Task: estimate the GGA-PBEsol result for the band of the symmetric Si-C stretch of CH3 bonded to Si (one mode per cell) at the reacting site after the step SiMe3(NMe2) → SiMe3* + NMe2* on unpassivated Si(100) reconstructed into asymmetric dimers with p(2×2) periodicity (cell area 1.2 nm²) (remark: the product may have lower forms).
Answer: harmonic wavenumber 610 cm-1

Task: estimate the rev-vdW-DF2 result for the band of the Si-O stretch of OH bonded to Si (mixed with the motion of the slab's own bonds; bend of OH bonded to Si; the higher in wavenumber of 2 such; 2 modes per cell) at the reacting site before the step O-H* + O-SiMe2(NMe2)* → (O)2SiMe2* + HNMe2 (earlier: SiMe2(NMe2)2 binds at O-H and loses NMe2 as HNMe2) on amorphous SiO₂ surface carrying 4.1 × 10¹⁴ OH/cm² (cell area 1.5 nm²) (remark: such values missed their lab check in r2SCAN+rVV10; one small patch, and a learned potential made the glass).
Answer: harmonic wavenumber (intensity-weighted mean) 968 cm-1